Calculated properties

crystal & space group & functional & result \\
\hline
YCdIO6 & P-31c & r2SCAN + SOC & SOC-induced valence-band spin splitting 0.00 meV; VB spin-splitting coefficient α 0.00 eV Å; energy separation of the spin-split conduction bands 0.00 meV; spin-splitting parameter α of the conduction band 0.00 eV Å \\
NaTl₃Cr₂O₈ & No. 164 & r2SCAN + SOC & SOC-induced valence-band spin splitting 0.00 meV; VB spin-splitting coefficient α 0.00 eV Å; energy separation of the spin-split conduction bands 0.00 meV; spin-splitting parameter α of the conduction band 0.00 eV Å \\
Mg₃Ga₂Se₆ & No. 146 & r2SCAN + SOC & SOC-induced valence-band spin splitting 28 meV; energy separation of the spin-split conduction bands 0.00 meV \\
C₅H₁₁F₃N₂ & No. 2 & r2SCAN + SOC & SOC-induced valence-band spin splitting 0.00 meV; VB spin-splitting coefficient α 0.00 eV Å; energy separation of the spin-split conduction bands 0.00 meV; spin-splitting parameter α of the conduction band 0.00 eV Å \\